Relaxed structures from a DFT study of Na on Zn's site next to S on O's site in ZnO (P63mc)

They can include metastable forms and reference structures, such as a clean host or a free molecule. Learned potentials proposed many of the starting structures, and made any amorphous part.

A periodic cell (NaO69SZn69, charge +3), relaxed in HSE06:
140
Lattice="0 11.2562 -5.221 8.1234 -8.4421 -5.221 -8.1234 -8.4421 -5.221" pbc="T T T"
Na 0.317 -5.8 -15.036
O 0.02 -9.355 -13.705
O -0.005 -3.771 -13.71
O 1.552 -6.517 -13.397
Zn -3.254 -1.863 -13.08
Zn -1.649 -4.672 -12.972
Zn 3.246 -1.881 -13.04
Zn 0.009 -1.85 -13.001
Zn 0.002 -7.556 -12.921
Zn 1.674 -4.658 -12.912
S -5.836 1.5 -11.17
O -0.029 -12.996 -11.117
O -1.626 -10.235 -11.104
O -3.245 -7.463 -11.08
O -3.233 -1.887 -11.09
O 3.258 -1.885 -11.062
O -1.664 0.907 -11.079
O 1.561 0.884 -11.087
O 4.754 0.902 -11.122
O 1.624 -10.32 -11.047
O -0.024 -7.514 -10.976
O 3.267 -7.496 -11.046
O -1.61 -4.695 -11.039
O 1.631 -4.647 -10.969
O -0.014 -1.888 -11.048
Zn -1.684 -12.045 -10.456
Zn 1.632 -6.561 -10.452
Zn 4.882 -0.962 -10.455
Zn -0.005 1.859 -10.46
Zn 3.105 1.859 -10.473
Zn 1.652 -12.185 -10.426
Zn 0.009 -9.384 -10.394
Zn -1.627 -6.565 -10.389
Zn -3.225 -3.787 -10.419
Zn -0.002 -3.748 -10.384
Zn 3.268 -3.74 -10.387
Zn -1.621 -0.953 -10.411
Zn 1.628 -0.973 -10.425
Zn -0.494 -14.576 -10.281
Zn -4.846 -1.328 -10.27
Zn -2.931 2.04 -10.252
Zn 5.895 2.095 -10.298
O -1.616 -12.211 -8.48
O 1.62 -12.22 -8.457
O -3.263 -9.382 -8.484
O 3.227 -9.385 -8.452
O -4.859 -6.56 -8.475
O 1.621 -6.57 -8.455
O -6.484 -3.729 -8.481
O 6.505 -3.718 -8.481
O 4.886 -0.912 -8.482
O -0.037 1.874 -8.478
O 3.271 1.887 -8.499
O 6.523 1.9 -8.501
O -4.883 4.676 -8.461
O -1.637 4.69 -8.454
O 1.624 4.674 -8.472
O 4.891 4.691 -8.483
O -0.023 -9.398 -8.425
O -1.634 -6.56 -8.422
O 4.889 -6.565 -8.425
O -0.015 -3.753 -8.421
O -3.267 -3.731 -8.445
O 3.258 -3.747 -8.418
O -4.874 -0.928 -8.42
O -1.649 -0.928 -8.444
O 1.62 -0.927 -8.441
O -3.254 1.882 -8.396
Zn 1.61 -10.335 -7.851
Zn 4.843 -10.34 -7.895
Zn 3.239 -7.503 -7.861
Zn 4.895 -4.676 -7.856
Zn -0.019 -1.876 -7.853
Zn 3.265 -1.864 -7.865
Zn 6.503 -1.85 -7.863
Zn 1.615 0.972 -7.879
Zn 1.639 6.549 -7.887
Zn -1.618 6.574 -7.853
Zn -1.65 -10.326 -7.845
Zn -3.243 -7.511 -7.848
Zn 0.003 -7.506 -7.841
Zn -4.88 -4.691 -7.838
Zn -1.64 -4.685 -7.819
Zn 1.622 -4.699 -7.846
Zn -6.513 -1.879 -7.784
Zn -3.233 -1.874 -7.762
Zn -1.615 0.919 -7.763
Zn 4.859 0.929 -7.813
Zn -4.94 0.981 -7.833
Zn -0.008 3.747 -7.846
Zn -3.247 3.779 -7.77
Zn 3.248 3.755 -7.848
O -6.084 -8.17 -6.045
O 0.79 9.36 -6.041
O -3.199 -7.525 -5.853
O 3.235 -7.527 -5.859
O 1.621 -4.702 -5.853
O 4.897 -4.662 -5.856
O -0.049 -1.885 -5.873
O 3.269 -1.861 -5.878
O 1.618 1.009 -5.898
O -0.018 3.758 -5.855
O 3.273 3.771 -5.867
O 1.675 6.524 -5.885
O -1.553 6.653 -5.858
O -0.007 -7.527 -5.847
O 6.502 -7.495 -5.811
O -4.918 -4.787 -5.847
O -1.649 -4.685 -5.84
O -3.272 -1.9 -5.799
O -1.628 0.93 -5.794
O -3.235 3.778 -5.812
Zn 1.598 -0.906 -5.456
Zn -0.005 -3.759 -5.268
Zn 3.231 -3.739 -5.289
Zn 4.869 -0.889 -5.261
Zn 3.253 1.899 -5.252
Zn -4.773 -6.611 -5.176
Zn 1.602 -6.572 -5.238
Zn -1.573 -6.527 -5.218
Zn 4.743 -6.49 -5.234
Zn -3.285 -3.785 -5.221
Zn -4.884 -0.912 -5.214
Zn -1.648 -0.949 -5.203
Zn -3.255 1.89 -5.2
Zn -0.014 1.889 -5.222
Zn 1.618 4.624 -5.245
Zn -1.614 4.74 -5.24
Zn 0.104 7.445 -5.202
O 1.575 -0.902 -3.501
O 0.013 -3.767 -3.261
O 3.253 -3.747 -3.279
O -3.259 -3.777 -3.241
O -1.619 -0.951 -3.182
O 0.016 1.887 -3.197
Zn 3.187 -1.846 -2.894
Zn 0.045 -1.881 -2.83
Zn 1.647 0.908 -2.822
Zn 0.004 3.791 -2.667
Zn -1.618 0.939 -2.632

A periodic cell (NaO69SZn69, charge +1), relaxed in HSE06:
140
Lattice="0 11.2562 -5.221 8.1234 -8.4421 -5.221 -8.1234 -8.4421 -5.221" pbc="T T T"
O 0.019 -9.38 -13.694
O 0.016 -3.754 -13.698
O 1.577 -6.532 -13.285
Zn -3.272 -1.882 -13.066
Zn 3.255 -1.864 -13.05
Zn -1.601 -4.657 -13.023
Zn -0.01 -1.868 -13.049
Zn -0.004 -7.567 -12.925
Zn 1.656 -4.631 -12.926
O -0.044 -12.961 -11.096
O -1.636 -10.272 -11.083
O -3.245 -7.488 -11.084
O -1.616 -4.695 -11.062
O -3.256 -1.911 -11.077
O -0.03 -1.863 -11.067
O 3.261 -1.862 -11.061
S -5.61 0.901 -11.088
O -1.722 0.939 -11.058
O 1.567 0.913 -11.08
O 4.81 0.922 -11.091
O 1.623 -10.289 -11.04
O -0.043 -7.523 -10.967
O 3.278 -7.507 -11.029
O 1.625 -4.632 -10.959
Zn -0.033 -14.774 -10.468
Zn 1.628 -6.563 -10.497
Zn -0.034 1.866 -10.469
Zn 3.143 1.873 -10.479
Zn 1.643 -12.167 -10.441
Zn -1.676 -12.118 -10.429
Zn -0.008 -9.396 -10.393
Zn -1.644 -6.555 -10.397
Zn -3.249 -3.788 -10.429
Zn -0.022 -3.729 -10.407
Zn 3.27 -3.728 -10.406
Zn -4.901 -1.167 -10.362
Zn -1.658 -0.951 -10.428
Zn 1.614 -0.962 -10.447
Zn 4.893 -0.955 -10.445
Zn -3.061 2.077 -10.292
Zn 6.018 2.113 -10.313
Na -7.431 2.458 -9.955
O 1.62 -12.205 -8.453
O -3.265 -9.376 -8.478
O -4.867 -6.554 -8.484
O 1.62 -6.58 -8.476
O -6.491 -3.765 -8.455
O -3.253 -3.752 -8.452
O 6.5 -3.724 -8.489
O -1.638 -0.941 -8.454
O 1.621 -0.936 -8.462
O 4.888 -0.923 -8.469
O -0.035 1.863 -8.49
O 3.271 1.869 -8.504
O 6.539 1.881 -8.49
O 1.627 4.649 -8.497
O -1.634 4.687 -8.46
O 4.889 4.674 -8.477
O -1.645 -12.194 -8.447
O -0.025 -9.4 -8.414
O 3.251 -9.391 -8.437
O -1.646 -6.566 -8.423
O 4.89 -6.573 -8.44
O -0.017 -3.747 -8.435
O 3.26 -3.744 -8.431
O -4.864 -0.982 -8.402
O -3.264 1.876 -8.41
O -4.872 4.703 -8.438
Zn 4.882 -10.324 -7.867
Zn -0.003 -7.501 -7.852
Zn 3.244 -7.498 -7.862
Zn 1.62 -4.704 -7.88
Zn 4.896 -4.685 -7.863
Zn 3.258 -1.863 -7.854
Zn 1.617 0.958 -7.89
Zn -0.004 3.739 -7.858
Zn 3.255 3.741 -7.853
Zn 1.651 6.518 -7.856
Zn -1.661 -10.321 -7.83
Zn 1.617 -10.329 -7.848
Zn -3.279 -7.501 -7.835
Zn -4.871 -4.701 -7.808
Zn -1.636 -4.688 -7.82
Zn -6.498 -1.906 -7.79
Zn -3.234 -1.895 -7.778
Zn -0.009 -1.872 -7.84
Zn 6.506 -1.87 -7.841
Zn -4.922 0.923 -7.825
Zn -1.627 0.913 -7.795
Zn 4.87 0.932 -7.821
Zn -3.263 3.78 -7.792
Zn -1.598 6.569 -7.849
O 0.84 9.13 -6.024
O -0.027 -7.517 -5.855
O 3.26 -7.512 -5.862
O -6.583 -7.203 -5.929
O 1.615 -4.715 -5.889
O 4.882 -4.666 -5.878
O -0.011 -1.879 -5.856
O 3.254 -1.864 -5.869
O 1.618 0.984 -5.919
O -0.027 3.724 -5.878
O 3.28 3.716 -5.877
O 1.644 6.366 -5.879
O -1.57 6.619 -5.855
O -3.278 -7.461 -5.842
O 6.517 -7.469 -5.826
O -1.623 -4.675 -5.838
O -4.858 -4.646 -5.832
O -3.23 -1.869 -5.797
O -1.63 0.917 -5.825
O -3.24 3.77 -5.822
Zn 1.615 -0.891 -5.355
Zn 1.611 -6.581 -5.255
Zn 0.018 -3.759 -5.256
Zn 3.227 -3.76 -5.308
Zn 4.871 -0.911 -5.252
Zn -4.941 -6.543 -5.21
Zn -1.618 -6.527 -5.226
Zn 4.833 -6.497 -5.236
Zn -3.242 -3.748 -5.202
Zn -4.865 -0.925 -5.209
Zn -1.611 -0.943 -5.182
Zn -3.243 1.883 -5.21
Zn -0.01 1.864 -5.233
Zn 3.244 1.859 -5.231
Zn 1.628 4.542 -5.21
Zn -1.606 4.709 -5.244
Zn 0.117 7.366 -5.207
O 1.618 -0.846 -3.397
O 0.033 -3.773 -3.261
O 3.246 -3.791 -3.327
O -0.025 1.907 -3.263
O -3.231 -3.757 -3.216
O -1.566 -0.963 -3.16
Zn 3.208 -1.878 -2.854
Zn 0.113 -1.887 -2.754
Zn -1.601 0.945 -2.618
Zn 1.616 0.973 -2.606
Zn -0.009 3.772 -2.631

A periodic cell (NaO69SZn69, charge -1), relaxed in HSE06:
140
Lattice="0 11.2562 -5.221 8.1234 -8.4421 -5.221 -8.1234 -8.4421 -5.221" pbc="T T T"
S -0.001 -9.37 -13.755
O 0 -3.732 -13.679
Zn 0 -7.281 -12.987
Zn -1.653 -4.614 -13.044
Zn 1.652 -4.614 -13.044
Zn 0 -1.866 -13.047
Zn -3.268 -1.845 -13.031
Zn 3.268 -1.845 -13.031
O 0 -13.129 -11.07
O -3.24 -7.521 -11.074
O 3.24 -7.521 -11.074
O -1.626 -4.672 -11.06
O 1.625 -4.672 -11.06
O -3.201 -1.867 -11.059
O 0 -1.873 -11.067
O 3.201 -1.867 -11.059
O -4.883 0.941 -11.059
O 4.883 0.941 -11.059
O -1.62 0.951 -11.089
O 1.619 0.95 -11.088
O -1.672 -10.355 -11.014
O 1.672 -10.354 -11.015
O 0 -7.447 -11.004
Zn 0 -15.014 -10.453
Zn -0.001 -9.385 -10.549
Zn -3.265 -3.739 -10.453
Zn 3.265 -3.739 -10.453
Zn 0 1.887 -10.459
Zn -1.633 -12.23 -10.426
Zn 1.632 -12.229 -10.427
Zn -1.651 -6.544 -10.432
Zn 1.65 -6.544 -10.432
Zn 0 -3.744 -10.441
Zn -4.875 -0.952 -10.444
Zn 4.874 -0.952 -10.444
Zn -1.608 -0.918 -10.449
Zn 1.607 -0.918 -10.449
Zn -6.511 1.907 -10.436
Zn -3.255 1.867 -10.449
Zn 3.254 1.867 -10.449
Zn 6.51 1.907 -10.436
O 0 -9.389 -8.52
O -4.86 -6.603 -8.471
O 4.859 -6.603 -8.471
O -6.45 -3.834 -8.457
O -3.232 -3.761 -8.459
O 0 -3.751 -8.454
O 3.231 -3.761 -8.459
O 6.449 -3.834 -8.457
O -4.791 -0.941 -8.457
O -1.592 -0.922 -8.464
O 1.591 -0.922 -8.463
O 4.79 -0.941 -8.457
O -3.251 1.872 -8.466
O 0 1.884 -8.477
O 3.251 1.872 -8.466
O -1.619 4.647 -8.517
O 1.619 4.647 -8.517
O -1.626 -12.201 -8.447
O 1.625 -12.201 -8.447
O -3.253 -9.389 -8.447
O 3.253 -9.389 -8.447
O -1.634 -6.564 -8.448
O 1.633 -6.564 -8.448
O -6.455 1.972 -8.445
O 6.455 1.972 -8.445
O -4.838 4.729 -8.449
O 4.838 4.729 -8.449
Zn -1.613 -10.316 -7.862
Zn 1.613 -10.316 -7.862
Zn 0 -7.525 -7.891
Zn -3.192 -1.882 -7.852
Zn 3.191 -1.882 -7.852
Zn -1.688 6.524 -7.911
Zn 1.687 6.524 -7.911
Zn -4.889 -10.313 -7.82
Zn 4.889 -10.313 -7.82
Zn -3.246 -7.523 -7.831
Zn 3.246 -7.524 -7.831
Zn -4.833 -4.745 -7.84
Zn -1.614 -4.694 -7.827
Zn 1.613 -4.694 -7.827
Zn 4.832 -4.745 -7.84
Zn -6.321 -1.986 -7.775
Zn 6.32 -1.986 -7.773
Zn -0.001 -1.881 -7.825
Zn -4.888 0.933 -7.845
Zn 4.888 0.933 -7.845
Zn -1.622 0.954 -7.848
Zn 1.621 0.954 -7.848
Zn -3.239 3.746 -7.827
Zn 3.238 3.746 -7.827
Zn 0 3.758 -7.829
O -1.873 6.417 -5.998
O 1.873 6.416 -5.998
O 0 9.678 -5.988
O -3.248 -7.513 -5.854
O 0 -7.514 -5.904
O 3.247 -7.513 -5.854
O -4.857 -4.691 -5.859
O 4.856 -4.691 -5.859
O -3.236 -1.869 -5.872
O 3.235 -1.869 -5.872
O -1.616 0.945 -5.867
O 1.615 0.945 -5.867
O -3.28 3.702 -5.851
O 3.28 3.702 -5.851
O -6.468 -7.446 -5.843
O 6.468 -7.446 -5.843
O -1.614 -4.689 -5.841
O 1.614 -4.689 -5.841
O 0 -1.887 -5.84
O 0 3.752 -5.847
Na 0 7.507 -5.818
Zn -1.615 -6.585 -5.265
Zn 1.614 -6.585 -5.265
Zn -3.249 -3.737 -5.253
Zn 3.248 -3.737 -5.253
Zn -1.626 -0.924 -5.251
Zn 1.625 -0.924 -5.251
Zn -4.848 -6.553 -5.208
Zn 4.847 -6.554 -5.208
Zn 0 -3.753 -5.184
Zn -4.851 -0.942 -5.205
Zn 4.85 -0.941 -5.205
Zn -3.254 1.848 -5.231
Zn 3.253 1.848 -5.232
Zn 0 1.886 -5.217
Zn -1.648 4.684 -5.226
Zn 1.647 4.684 -5.227
O -3.272 -3.717 -3.286
O 3.271 -3.717 -3.286
O -1.656 -0.912 -3.285
O 1.655 -0.912 -3.285
O 0 -3.749 -3.189
O 0 1.869 -3.235
Zn 0 -1.797 -2.68
Zn -1.625 0.94 -2.597
Zn 1.625 0.94 -2.597
Zn 0 3.759 -2.619

A periodic cell (NaO69SZn69, charge +3), relaxed in DD-r2SCAN (23.1% exact exchange):
140
Lattice="0 11.1744 -5.1763 8.0644 -8.3808 -5.1763 -8.0644 -8.3808 -5.1763" pbc="T T T"
Na 0.311 -5.755 -14.902
O 0.028 -9.291 -13.591
O 0.006 -3.751 -13.596
O 1.544 -6.473 -13.279
Zn -3.22 -1.859 -12.972
Zn -1.625 -4.647 -12.862
Zn 3.229 -1.878 -12.928
Zn 0.018 -1.847 -12.889
Zn 0.003 -7.507 -12.81
Zn 1.666 -4.625 -12.8
S -5.783 1.481 -11.058
O -0.018 -12.899 -11.027
O -1.606 -10.16 -11.011
O 1.62 -10.248 -10.953
O -3.214 -7.411 -10.983
O -3.199 -1.878 -10.997
O 3.241 -1.882 -10.965
O -1.65 0.889 -10.984
O 1.551 0.865 -10.989
O 4.721 0.883 -11.029
O -0.017 -7.464 -10.878
O 3.252 -7.445 -10.946
O -1.589 -4.666 -10.942
O 1.627 -4.619 -10.869
O -0.005 -1.884 -10.949
Zn -1.66 -11.958 -10.37
Zn 1.627 -6.519 -10.362
Zn 4.853 -0.965 -10.368
Zn -0.005 1.834 -10.371
Zn 3.086 1.834 -10.386
Zn 1.651 -12.099 -10.339
Zn 0.018 -9.321 -10.304
Zn -1.608 -6.522 -10.295
Zn -3.192 -3.762 -10.33
Zn 0.006 -3.729 -10.289
Zn 3.253 -3.721 -10.293
Zn -1.599 -0.955 -10.32
Zn 1.624 -0.977 -10.331
Zn -0.478 -14.471 -10.2
Zn -4.8 -1.312 -10.186
Zn -2.914 2.011 -10.164
Zn 5.861 2.068 -10.219
O -1.592 -12.132 -8.41
O 1.616 -12.14 -8.385
O -3.233 -9.321 -8.408
O 3.207 -9.324 -8.377
O -4.816 -6.518 -8.398
O 1.615 -6.529 -8.379
O -6.425 -3.702 -8.413
O -3.235 -3.706 -8.371
O 6.466 -3.693 -8.409
O -1.63 -0.927 -8.367
O 1.616 -0.925 -8.361
O 4.858 -0.91 -8.409
O -0.032 1.852 -8.403
O 3.257 1.866 -8.427
O 6.485 1.878 -8.432
O -4.841 4.634 -8.39
O -1.619 4.647 -8.38
O 1.621 4.63 -8.398
O 4.869 4.647 -8.414
O -0.018 -9.338 -8.349
O -1.615 -6.517 -8.344
O 4.861 -6.522 -8.348
O -0.008 -3.731 -8.34
O 3.242 -3.725 -8.338
O -4.829 -0.922 -8.346
O -3.224 1.86 -8.317
Zn -1.632 -10.263 -7.779
Zn 1.604 -10.27 -7.782
Zn 4.811 -10.276 -7.831
Zn -3.212 -7.463 -7.778
Zn 0.01 -7.459 -7.773
Zn 3.223 -7.456 -7.794
Zn -4.837 -4.66 -7.773
Zn 1.618 -4.672 -7.776
Zn 4.871 -4.646 -7.789
Zn -0.012 -1.866 -7.781
Zn 3.251 -1.855 -7.794
Zn 6.466 -1.838 -7.799
Zn -4.899 0.97 -7.761
Zn 1.612 0.962 -7.812
Zn 0 3.712 -7.78
Zn 3.237 3.72 -7.783
Zn -1.598 6.518 -7.789
Zn 1.637 6.493 -7.823
Zn -1.623 -4.655 -7.749
Zn -6.458 -1.866 -7.721
Zn -3.204 -1.863 -7.692
Zn -1.598 0.906 -7.69
Zn 4.835 0.919 -7.747
Zn -3.219 3.744 -7.703
O -6.034 -8.112 -5.979
O 0.786 9.287 -5.976
O -3.173 -7.481 -5.8
O -0.002 -7.483 -5.794
O 3.222 -7.483 -5.807
O 6.469 -7.449 -5.759
O -4.877 -4.762 -5.798
O -1.631 -4.658 -5.785
O 1.619 -4.677 -5.797
O 4.876 -4.635 -5.804
O -0.043 -1.877 -5.815
O 3.254 -1.852 -5.821
O 1.614 0.999 -5.844
O -3.202 3.746 -5.758
O -0.009 3.726 -5.804
O 3.259 3.741 -5.817
O 1.673 6.479 -5.837
O -1.532 6.603 -5.809
O -3.242 -1.894 -5.742
O -1.607 0.917 -5.735
Zn 1.593 -0.903 -5.409
Zn -1.56 -6.49 -5.174
Zn 1.598 -6.536 -5.194
Zn 4.722 -6.452 -5.196
Zn -3.259 -3.769 -5.178
Zn 0.003 -3.739 -5.221
Zn 3.219 -3.72 -5.247
Zn -1.63 -0.95 -5.151
Zn -4.842 -0.91 -5.168
Zn 4.843 -0.884 -5.215
Zn -3.223 1.873 -5.153
Zn -0.006 1.873 -5.172
Zn 3.237 1.883 -5.204
Zn 1.615 4.592 -5.207
Zn -1.592 4.706 -5.199
Zn 0.111 7.403 -5.167
Zn -4.747 -6.577 -5.138
O 1.569 -0.899 -3.464
O 3.241 -3.727 -3.251
O -3.229 -3.76 -3.213
O 0.022 -3.745 -3.229
O 0.024 1.872 -3.163
O -1.602 -0.951 -3.145
Zn 3.17 -1.841 -2.871
Zn 0.05 -1.874 -2.799
Zn 1.642 0.899 -2.789
Zn -1.598 0.927 -2.608
Zn 0.015 3.766 -2.65

A periodic cell (NaO69SZn69, charge +1), relaxed in DD-r2SCAN (23.1% exact exchange):
140
Lattice="0 11.1744 -5.1763 8.0644 -8.3808 -5.1763 -8.0644 -8.3808 -5.1763" pbc="T T T"
O 0.027 -9.314 -13.574
O 0.024 -3.732 -13.58
O 1.569 -6.486 -13.158
Zn -3.243 -1.874 -12.952
Zn -1.582 -4.629 -12.911
Zn -0.006 -1.86 -12.936
Zn 3.237 -1.853 -12.936
Zn -0.002 -7.517 -12.807
Zn 1.653 -4.596 -12.811
O -0.038 -12.861 -11.001
O -1.619 -10.195 -10.985
O -3.215 -7.431 -10.988
O -1.599 -4.663 -10.964
O -3.228 -1.899 -10.979
O -0.026 -1.852 -10.969
O 3.241 -1.852 -10.962
S -5.552 0.916 -10.974
O -1.718 0.929 -10.958
O 1.553 0.901 -10.98
O 4.773 0.908 -10.997
O 1.618 -10.215 -10.94
O -0.039 -7.471 -10.863
O 3.262 -7.453 -10.925
O 1.619 -4.598 -10.857
Zn -0.031 -14.661 -10.378
Zn 1.621 -6.515 -10.409
Zn 1.606 -0.96 -10.355
Zn 4.863 -0.953 -10.355
Zn -0.041 1.846 -10.381
Zn 3.121 1.855 -10.393
Zn 1.638 -12.081 -10.349
Zn -1.661 -12.027 -10.337
Zn -0.003 -9.332 -10.297
Zn -1.628 -6.507 -10.301
Zn -3.219 -3.762 -10.336
Zn -0.018 -3.704 -10.313
Zn 3.254 -3.704 -10.312
Zn -4.857 -1.154 -10.267
Zn -1.642 -0.946 -10.337
Zn -3.062 2.051 -10.204
Zn 5.979 2.09 -10.234
Na -7.407 2.455 -9.846
O -1.628 -12.109 -8.37
O 1.613 -12.121 -8.377
O -3.235 -9.307 -8.403
O 3.23 -9.326 -8.359
O -4.827 -6.508 -8.409
O 1.613 -6.534 -8.401
O 4.863 -6.527 -8.361
O -6.435 -3.737 -8.38
O -3.223 -3.726 -8.374
O -0.012 -3.72 -8.356
O 3.243 -3.717 -8.351
O 6.46 -3.697 -8.415
O -1.621 -0.936 -8.376
O 1.615 -0.932 -8.385
O 4.86 -0.917 -8.394
O -0.032 1.846 -8.416
O 3.257 1.854 -8.433
O 6.504 1.863 -8.423
O -1.616 4.65 -8.384
O 1.623 4.613 -8.423
O 4.863 4.636 -8.404
O -4.828 4.666 -8.361
O -0.022 -9.336 -8.334
O -1.629 -6.519 -8.343
O -4.821 -0.977 -8.32
O -3.237 1.859 -8.329
Zn -1.647 -10.25 -7.759
Zn 1.609 -10.259 -7.778
Zn 4.85 -10.253 -7.801
Zn -3.251 -7.448 -7.763
Zn 0.002 -7.449 -7.783
Zn 3.226 -7.445 -7.795
Zn 1.613 -4.671 -7.812
Zn 4.869 -4.651 -7.795
Zn -0.004 -1.859 -7.768
Zn 6.467 -1.857 -7.772
Zn 3.242 -1.849 -7.785
Zn 4.846 0.927 -7.755
Zn 1.612 0.952 -7.827
Zn 0.003 3.709 -7.792
Zn 3.239 3.712 -7.786
Zn -1.578 6.518 -7.781
Zn 1.647 6.468 -7.786
Zn -4.829 -4.67 -7.739
Zn -1.618 -4.655 -7.746
Zn -6.445 -1.894 -7.72
Zn -3.202 -1.884 -7.703
Zn -4.881 0.913 -7.75
Zn -1.612 0.905 -7.725
Zn -3.231 3.748 -7.722
O 0.842 9.083 -5.955
O -6.534 -7.155 -5.872
O 1.613 0.977 -5.87
O -0.022 -7.467 -5.802
O 3.244 -7.461 -5.81
O -3.25 -7.408 -5.788
O 6.48 -7.417 -5.771
O 1.609 -4.684 -5.835
O -4.817 -4.616 -5.778
O -1.603 -4.643 -5.78
O 4.854 -4.633 -5.824
O -0.006 -1.867 -5.799
O 3.238 -1.851 -5.813
O -1.611 0.907 -5.768
O -3.208 3.743 -5.766
O -0.019 3.698 -5.827
O 3.263 3.689 -5.825
O 1.64 6.326 -5.824
O -1.55 6.575 -5.802
O -3.199 -1.858 -5.737
Zn 3.209 -3.734 -5.263
Zn 1.609 -0.884 -5.311
Zn -4.9 -6.5 -5.162
Zn -1.602 -6.485 -5.18
Zn 1.605 -6.538 -5.212
Zn 4.806 -6.452 -5.192
Zn -3.211 -3.725 -5.154
Zn 0.027 -3.733 -5.204
Zn -4.824 -0.92 -5.161
Zn 4.841 -0.902 -5.205
Zn 3.225 1.844 -5.186
Zn -3.211 1.87 -5.162
Zn -0.002 1.851 -5.188
Zn 1.623 4.51 -5.165
Zn -1.585 4.679 -5.201
Zn 0.123 7.325 -5.162
Zn -1.592 -0.938 -5.128
O 1.612 -0.842 -3.366
O 3.23 -3.764 -3.295
O -3.201 -3.734 -3.183
O 0.042 -3.743 -3.222
O -0.016 1.894 -3.233
O -1.549 -0.958 -3.121
Zn 3.19 -1.865 -2.827
Zn 0.119 -1.871 -2.714
Zn -1.581 0.939 -2.592
Zn 1.61 0.961 -2.581
Zn -0.002 3.745 -2.609

A periodic cell (NaO69SZn69, charge -1), relaxed in DD-r2SCAN (23.1% exact exchange):
140
Lattice="0 11.1744 -5.1763 8.0644 -8.3808 -5.1763 -8.0644 -8.3808 -5.1763" pbc="T T T"
S -0.001 -9.301 -13.646
O 0 -3.706 -13.553
Zn 0 -7.225 -12.868
Zn -1.643 -4.576 -12.925
Zn 1.642 -4.576 -12.925
Zn 0 -1.853 -12.929
Zn -3.248 -1.83 -12.911
Zn 3.247 -1.83 -12.911
O 0 -13.037 -10.967
O -3.217 -7.469 -10.972
O 3.216 -7.469 -10.972
O -1.615 -4.637 -10.956
O 1.615 -4.637 -10.956
O -3.179 -1.852 -10.954
O 0 -1.86 -10.964
O 3.179 -1.852 -10.954
O -4.848 0.934 -10.955
O -1.608 0.944 -10.988
O 1.607 0.944 -10.987
O 4.848 0.934 -10.955
O -1.66 -10.282 -10.912
O 1.659 -10.282 -10.913
O 0 -7.394 -10.901
Zn 0 -9.319 -10.454
Zn 0 -14.909 -10.356
Zn -3.245 -3.711 -10.357
Zn 3.245 -3.711 -10.357
Zn -1.595 -0.91 -10.353
Zn 1.595 -0.91 -10.353
Zn -3.23 1.852 -10.353
Zn 0 1.874 -10.365
Zn 3.23 1.852 -10.353
Zn -1.621 -12.145 -10.331
Zn 1.621 -12.144 -10.331
Zn -1.641 -6.496 -10.338
Zn 1.64 -6.496 -10.338
Zn 0 -3.717 -10.345
Zn -4.842 -0.944 -10.347
Zn 4.842 -0.944 -10.346
Zn -6.463 1.891 -10.337
Zn 6.462 1.891 -10.337
O -1.615 -12.115 -8.366
O 1.614 -12.115 -8.366
O -3.23 -9.324 -8.367
O 0 -9.324 -8.443
O 3.229 -9.324 -8.367
O -4.825 -6.559 -8.391
O 4.825 -6.559 -8.391
O -1.623 -6.517 -8.368
O 1.623 -6.517 -8.368
O -6.403 -3.81 -8.375
O 6.402 -3.81 -8.375
O -3.209 -3.736 -8.379
O 0 -3.725 -8.374
O 3.208 -3.736 -8.379
O -4.755 -0.935 -8.376
O -1.578 -0.915 -8.384
O 1.578 -0.915 -8.383
O 4.754 -0.935 -8.376
O -3.228 1.858 -8.385
O 0 1.871 -8.399
O 3.228 1.858 -8.385
O -6.407 1.96 -8.362
O 6.407 1.961 -8.362
O -1.607 4.61 -8.44
O 1.606 4.61 -8.44
O -4.8 4.697 -8.366
O 4.799 4.697 -8.366
Zn -1.602 -10.243 -7.79
Zn 1.601 -10.243 -7.79
Zn -3.223 -7.472 -7.759
Zn 0 -7.473 -7.824
Zn 3.222 -7.472 -7.759
Zn -4.796 -4.715 -7.767
Zn -1.602 -4.661 -7.755
Zn 1.601 -4.662 -7.755
Zn 4.795 -4.715 -7.767
Zn -3.167 -1.87 -7.781
Zn 0 -1.869 -7.752
Zn 3.166 -1.87 -7.781
Zn -4.853 0.925 -7.772
Zn -1.61 0.947 -7.776
Zn 1.609 0.947 -7.776
Zn 4.852 0.925 -7.772
Zn -3.213 3.718 -7.753
Zn 0 3.73 -7.755
Zn 3.212 3.718 -7.753
Zn -1.675 6.474 -7.846
Zn 1.675 6.474 -7.846
Zn -4.855 -10.239 -7.746
Zn 4.855 -10.239 -7.746
Zn -6.273 -1.974 -7.702
Zn 6.272 -1.975 -7.701
O 0 -7.461 -5.852
O -1.863 6.366 -5.946
O 1.863 6.365 -5.946
O 0 9.611 -5.935
O -3.225 -7.46 -5.797
O 3.224 -7.46 -5.797
O -6.42 -7.394 -5.782
O 6.419 -7.394 -5.782
O -4.822 -4.659 -5.802
O -1.602 -4.656 -5.784
O 1.602 -4.656 -5.784
O 4.821 -4.659 -5.802
O -3.213 -1.856 -5.817
O 0 -1.875 -5.782
O 3.212 -1.856 -5.817
O -1.602 0.938 -5.81
O 1.602 0.938 -5.81
O -3.255 3.673 -5.792
O 0 3.722 -5.788
O 3.254 3.672 -5.792
Na 0 7.452 -5.789
Zn -4.81 -6.507 -5.154
Zn -1.602 -6.539 -5.219
Zn 1.602 -6.539 -5.219
Zn 4.81 -6.507 -5.155
Zn -3.226 -3.71 -5.206
Zn 3.225 -3.71 -5.206
Zn -4.815 -0.937 -5.155
Zn -1.614 -0.918 -5.203
Zn 1.613 -0.918 -5.203
Zn 4.814 -0.937 -5.155
Zn -3.229 1.831 -5.181
Zn 3.228 1.831 -5.181
Zn 0 1.87 -5.164
Zn -1.634 4.648 -5.173
Zn 1.633 4.648 -5.173
Zn 0 -3.727 -5.135
O -3.248 -3.689 -3.253
O 3.247 -3.689 -3.253
O -1.645 -0.906 -3.252
O 1.644 -0.906 -3.252
O 0 -3.723 -3.154
O 0 1.852 -3.197
Zn 0 -1.785 -2.659
Zn -1.614 0.93 -2.566
Zn 1.613 0.93 -2.566
Zn 0 3.73 -2.59
